Calculated properties

| Compound | Symmetry | Case | Functional | Remark | Result |
|---|---|---|---|---|---|
| TiAlN2 | I41/amd | O trapped at a vacancy of Al, O next to 2 Al and 3 Ti and 1 N, host N displaced off the lattice sites | r2SCAN+rVV10 on rescaled r2SCAN geometries | not checked against measurements; a site further from the vacancy may bind it more; the lone vacancy reconstructs, with one Ti atom moved from its own site to a site of Al | binding energy of interstitial oxygen to the vacancy excluding ZPE (positive for attraction) -0.13 eV; Eb(O–vacancy) for interstitial O (positive = bound, incl. r²SCAN ZPE) -0.13 eV |
| Ti5Si3 | P6_3/mcm, hexagonal | O bound to the Si vacancy, O at a site neighboring 3 Ti | PBEsol on rescaled r2SCAN geometries | not checked against measurements; a site further from the vacancy may bind it more | binding energy of interstitial oxygen to the vacancy excluding ZPE (positive for attraction) -0.82 eV; Eb(O–vacancy) for interstitial O (positive = bound, incl. r²SCAN ZPE) -0.81 eV |
| W | Pm-3n, cubic | O at a vacancy trap site, energetically preferred W site, 4 W in the coordination shell of O | r2SCAN+rVV10 on rescaled r2SCAN geometries | not checked against measurements | binding energy of interstitial oxygen to the vacancy excluding ZPE (positive for attraction) 1.77 eV; Eb(O–vacancy) for interstitial O (positive = bound, incl. r²SCAN ZPE) 1.81 eV |
| TiAl3 | I4/mmm, tetragonal | O bound to the Al vacancy, energetically preferred Al site, 2 Al and 2 Ti in the coordination shell of O | r2SCAN | not checked against measurements | binding energy of interstitial oxygen to the vacancy excluding ZPE (positive for attraction) 1.36 eV; Eb of interstitial O to the vacancy (with ZPE, Eb > 0 for attraction) 1.35 eV |
| RhAl | Pm-3m | O trapped at a vacancy of Rh, O next to 4 Al and 1 Rh | r2SCAN+rVV10 on rescaled r2SCAN geometries | not checked against measurements | binding energy of interstitial oxygen to the vacancy excluding ZPE (positive for attraction) 2.47 eV; Eb(O–vacancy) for interstitial O (positive = bound, incl. r²SCAN ZPE) 2.49 eV |
| Hf | P6_3/mmc, hexagonal | O at a vacancy trap site, O at a site neighboring 5 Hf | RPBE on rescaled r2SCAN geometries | not checked against measurements; a site further from the vacancy may bind it more | binding energy of interstitial oxygen to the vacancy excluding ZPE (positive for attraction) 0.14 eV; Eb(O–vacancy) for interstitial O (positive = bound, incl. r²SCAN ZPE) 0.14 eV |
| Ti2AlC | P63/mmc | O trapped at a vacancy of Al, O next to 3 Ti | RPBE on rescaled r2SCAN geometries | not checked against measurements | binding energy of interstitial oxygen to the vacancy excluding ZPE (positive for attraction) 0.58 eV; Eb(O–vacancy) for interstitial O (positive = bound, incl. r²SCAN ZPE) 0.58 eV |
| RuAl | Pm-3m, cubic | O bound to the Ru vacancy, O coordination: 2 Al + 3 Ru | PBEsol on rescaled r2SCAN geometries | not checked against measurements | binding energy of interstitial oxygen to the vacancy excluding ZPE (positive for attraction) 0.95 eV; Eb(O–vacancy) for interstitial O (positive = bound, incl. r²SCAN ZPE) 0.95 eV |
| HfN | Fm-3m | O trapped at a vacancy of N, O next to 6 Hf | r2SCAN | not checked against measurements | binding energy of interstitial oxygen to the vacancy excluding ZPE (positive for attraction) 3.41 eV; Eb of interstitial O to the vacancy (with ZPE, Eb > 0 for attraction) 3.48 eV |
| Co | P6_3/mmc, hexagonal | O at a vacancy trap site, ferromagnetic, O with 5 Co neighbors | RPBE | not checked against measurements | binding energy of interstitial oxygen to the vacancy excluding ZPE (positive for attraction) 1.07 eV; Eb of interstitial O to the vacancy (with ZPE, Eb > 0 for attraction) 1.08 eV |
| Ru | P63/mmc | O trapped at a vacancy, O next to 3 Ru | r2SCAN+rVV10 on rescaled r2SCAN geometries | not checked against measurements | binding energy of interstitial oxygen to the vacancy excluding ZPE (positive for attraction) 2.66 eV; Eb(O–vacancy) for interstitial O (positive = bound, incl. r²SCAN ZPE) 2.70 eV |